| Compound | Space group | Case | Theory | Remark | Result |
|---|---|---|---|---|---|
| amorphous Ga-Zn oxide (Ga:Zn = 5:1) | - | O atom (bonded to 3 Ga; 3.59 Å from the defect) at an O vacancy holding two H (charge 0; as two H on metals; the missing O was bonded to 3 Ga; nearest metals Ga at 1.7 Å, Ga at 1.9 Å, Ga at 2.0 Å, Ga at 3.2 Å and Zn at 3.2 Å) | r2SCAN | not checked against measurements; a learned potential made the glass; includes a lasting rearrangement of the glass; with the core hole its sign may differ | initial-state O 1s binding-energy shift (relative to its element's mean in the defect-free film) -0.14 eV; initial-state O 1s binding-energy shift (relative to the same atom without the defect) -0.41 eV |
| SiC | P63mc | recoiling C atom, 4H polytype, on one of the polytype's inequivalent sites, bonded to 4 Si, 192-atom cell at 0 K, kicked along [0.45 0.55 -1 0.12], 26° from pointing at a bonded neighbour, on a line that passes 0.8 Å from the C atom 3.0 Å ahead, one trajectory after a recoil of 51.4 eV | RPBE on r2SCAN geometries | not checked against measurements | potential energy over the perfect crystal's (at the trajectory's highest frame) 38.93 eV |
| TMS-functionalized α-cristobalite SiO<sub>2</sub>(101) with 2.4 O-TMS and 2.4 OH per nm² | - | surface C atom (bonded to 3 H, and to C of the adsorbate; 1.3 Å below the adsorbate-free surface's top heavy atom) beside reacted C2H2 (turned into C3H5 (with CH3 from the slab, on Si)), adsorbed at an areal density of 0.61/nm² | HSE06 ΔSCF on r2SCAN+rVV10 geometries | its lab check passed, but had no case like this; one of several forms of this termination; other products may be lower | core-level C 1s binding energy (from the vacuum level of the adsorbate-free surface, calibrated to one measured line) 289.34 eV |
| 3C-SiC (F-43m) with In on 3.7% of the C sites (1.8×10²¹ cm⁻³) | - | periodic array of neutral dopants, at the undoped r2SCAN lattice, no spin-orbit coupling | HSE06 on r2SCAN geometries | not checked against measurements; dopant states pin the Fermi level, so the carrier count is an estimate | band velocity relative to the undoped band's (corrected for the array's band folding, conduction band, at the level that 0.5 electrons per dopant would reach) 1.07; spectral weight kept by the unfolded band (conduction band, at the level that 0.5 electrons per dopant would reach) 77 %; share of the band on In (conduction band, at the level that 0.5 electrons per dopant would reach) 11 %; share of the band on the replaced atom before doping (conduction band, at the level that 0.5 electrons per dopant would reach) 1.1 % |